| compound | space group | system | theory | bulk modulus K [GPa] | lab value |
|---|---|---|---|---|---|
| 8H-SiC | P63mc | started as P63mc | non-SCC DFTB (tight binding) | 198 | SiC (phase not stated): bulk modulus = 226 GPa (ceramic, ultrasonic pulse-echo) |
| Ni2PdIrSi4 | Pm | - | PET-OMat-S (machine-learned potential) | 170 | - |
| B2 ZnTi | Pm-3m | starting from the Pmma phase | r2SCAN | 126 | - |
| NiFe2Mn | P4mm | - | PET-OMat-S (machine-learned potential) | 89 | - |